Q: What does r2SCAN+rVV10 give for the reaction SiH2(g) → SiH2* (addition to dangling bonds; the Si atom bridges the two sites) at the two atoms of the upper terrace's last dimer (bare Si and bare Si) on clean Si(001)-(2×1) surface with rebonded SB step edges (slab model with a 4.73 nm² lateral cell) (remark: a structure isn't fully relaxed; the steps were kept buckled, though a level form with spins is lower in some methods)?
A: The zero-point correction to ΔE_rxn, from the separated reactants to the product is 0.16 eV.

Task: estimate the r2SCAN+rVV10 result for the etch step (*Si)SiF3 + HF(g) + H2O(g) → *SiH + H2O(g) + SiF4(g) (HF breaking the last Si-Si back bond, with H2O as the proton's relay; once the site has reacted with 2 HF) on hydrogen-passivated Si0.5Ge0.5(100)-2×1 surface with a single H bonded to every dimer atom (site: Si, initial bonds (Å): F 1.58, F 1.59, F 1.59, Si 2.33, bond broken: 2.33 Å, cell area: 1.22 nm²) (remark: may include the relief of strain in an etched pit; one random arrangement of the alloy).
Answer: ZPE(separated products) − ZPE(separated reactants) 0.02 eV